Calculated properties

| Formula | Space group | Case | Method | Remark | Result |
|---|---|---|---|---|---|
| Pt3SSe5 | R3 | -1.5% biaxial strain in the (0001) plane | PBE | doubtful | DOS near EF (about ±0.2 eV) 0.175 states/eV per atom |
| Mg4ReN4 | P-43m | +3% biaxial strain in the (001) plane | LAK | - | DOS near EF (about ±0.2 eV) 0.709 states/eV per atom; highest spin magnetic moment among all atomic sites 0.000 μB |
| AlB2-type B2Ta | - | - | PBE | - | DOS near EF (about ±0.2 eV) 0.342 states/eV per atom; average Fermi velocity 8.579 10⁵ m/s |
| orthorhombic Ba2O3Pd | Immm, orthorhombic | biaxially strained by +3% in the (001) plane | WC | - | DOS near EF (about ±0.2 eV) 0.190 states/eV per atom |
| rhombohedral HfN4Zr3 | R-3m, rhombohedral | - | PBEsol | - | DOS near EF (about ±0.2 eV) 0.316 states/eV per atom |
| tetragonal C2TlYZn | P-4m2, tetragonal | - | LDA (VWN) | doubtful | DOS near EF (about ±0.2 eV) 0.419 states/eV per atom |
| monoclinic Ag2CuSn | P21/m, monoclinic | biaxially strained by +1% in the (001) plane | PBEsol | - | DOS near EF (about ±0.2 eV) 0.251 states/eV per atom; strain-induced change in total energy 0.566 meV/atom; average in-plane normal stress (+ tensile, − compressive) 0.534 GPa |
| AgLiMnS2 | I-4m2 | on the lattice of AgLiZnS2 | LDA | - | DOS near EF (about ±0.2 eV) 0.432 states/eV per atom; spin polarisation near the Fermi level 19.21 %; highest spin magnetic moment among all atomic sites 3.720 μB |
| orthorhombic MnVZr | Imma, orthorhombic | in the unit cell of ZrNbMn | PBEsol | doubtful | DOS near EF (about ±0.2 eV) 0.875 states/eV per atom; spin polarisation near the Fermi level 18.86 %; highest spin magnetic moment among all atomic sites 1.662 μB |
| NiAs-type RhBi | P63/mmc | - | PBE | - | DOS near EF (about ±0.2 eV) 0.601 states/eV per atom; average Fermi velocity 6.399 10⁵ m/s |
| tetragonal NiSe | P42/mmc, tetragonal | [001] axis strained uniaxially by -1.5% | LDA+SOC | doubtful: the average over energy may be far from the value at the Fermi level itself, and can even change the other way | DOS near EF (about ±0.2 eV) 0.648 states/eV per atom |
| tetragonal Cd2Cu2N | P4/mmm, tetragonal | - | LAK | - | DOS near EF (about ±0.2 eV) 0.374 states/eV per atom |
| orthorhombic Al4NbTi3 | Pmmm, orthorhombic | in the unit cell of NbTi3Si4 | PBE | - | DOS near EF (about ±0.2 eV) 0.738 states/eV per atom |
| orthorhombic Co5Ir3 | Cmm2, orthorhombic | - | r²SCAN+rVV10 | - | DOS near EF (about ±0.2 eV) 1.081 states/eV per atom; spin polarisation near the Fermi level -45.79 %; highest spin magnetic moment among all atomic sites 2.021 μB |
| rhombohedral PbSe2Zn | R-3m, rhombohedral | (0001) plane strained biaxially by -3.6%, remaining dimensions unchanged | PBEsol | doubtful | DOS near EF (about ±0.2 eV) 0.082 states/eV per atom |
| trigonal InTe3V | P3m1, trigonal | biaxially strained by +2% in the (0001) plane | PBE+D3(BJ) | - | DOS near EF (about ±0.2 eV) 0.650 states/eV per atom; spin polarisation near the Fermi level 92.47 %; highest spin magnetic moment among all atomic sites 1.986 μB; strain-induced change in total energy 5.030 meV/atom; average in-plane normal stress (+ tensile, − compressive) 1.409 GPa |